DFT results

Crystal; Symmetry; Case; Method; Remark; Result
Ir7RhNi2; P3m1; -1.5% uniaxial strain along [0001]; HSE06; doubtful: the average over energy may be far from the value at the Fermi level itself, and can even change the other way; density of states within about 0.2 eV of the Fermi energy 0.872 states/eV per atom
Co4ZnSi3; R3; -; SevenNet-l3i5 (machine-learned potential); -; lowest zone-center optical phonon frequency (negative if imaginary) 145.8 cm⁻¹
M-carbon (C); -; -; LDA; -; lowest zone-center optical phonon frequency (negative if imaginary) 483.6 cm⁻¹
TaTiW2Co8; P3m1; -; PET-OMat-S (machine-learned potential); without LO-TO splitting; highest Γ-point phonon frequency 381 cm⁻¹
Co7Al; Fm-3m; -; TM; doubtful: it includes the strain energy of another functional's geometry; formation enthalpy -0.08 eV/atom
Zr3S2Te4; P3m1; -; rev-vdW-DF2; -; V/N 27.4 Å³/atom
Mo4W5; P-3m1; at the lattice parameters of Ta4W5; r²SCAN; -; bulk modulus K 235 GPa
Y3Pd2Al7; R-3m; -; vdW-DF2; -; density of states within about 0.4 eV of the Fermi energy 0.509 states/eV per atom
Co4Ni3Ag; P-4m2; -; MACE-MPA-0 (machine-learned potential); -; "arithmetic mean of the Voigt and Reuss shear moduli 85.61 GPa; E_Hill 221.3 GPa; elastic stiffness coefficient c11 257.2 GPa; elastic stiffness coefficient c12 136.6 GPa; elastic stiffness coefficient c13 142.2 GPa; elastic stiffness coefficient c33 244.7 GPa"
Ba2Mg2Sb3; C2/m; ε_[001] = -0.5%, uniaxial; LDA; -; theoretical Eg (direct) 0.327 eV
ZrHgS2; R-3m; -; r²SCAN; -; "lattice parameter along the a axis 3.663 Å; c 26.88 Å; density 5.679 g/cm3; average nearest-neighbor distance ⟨dNN⟩ 2.841 Å"
Sn4GaS8; F-43m; -; MS0; -; theoretical band-gap energy 0.00 eV
ordered PbSe0.75Te0.25; Cmmm; -; PBEsol; -; "density 8.352 g/cm3; average nearest-neighbor distance ⟨dNN⟩ 3.062 Å"
BaZrN2; P4/nmm; ε_[001] = +3%, uniaxial; PBEsol; -; "hole conductivity effective mass (directional harmonic mean) 0.465 m₀; strain energy 4.226 meV per atom; σ (uniaxial, tension positive) 2.535 GPa"
Ti3SiB; Cmcm; -; r²SCAN; -; density of states within about 0.2 eV of the Fermi energy 0.644 states/eV per atom
Gd2B3C2; Cmmm; ε_[001] = +0.75%, uniaxial; HSEsol; -; total magnetic moment per atom 2.06 μB per atom